First-principles data

a zirconium nitride iodide/indium monoselenide heterobilayer was studied in r2SCAN+rVV10 with HSE06 band edges (remark: this method failed a lab check: barrier for holes), where its hole barrier from the lower sheet into the upper equals -1.04 eV.